{"compound": "surface reaction CH3CO_ads → CH2CO_ads + H_ads on single-crystal Ru(0001)", "method": "r2SCAN+rVV10//rev-vdW-DF2", "remark": "the same calculation in rev-vdW-DF2 missed its lab check", "activation barrier from the adsorbed reactant [eV]": 0.38}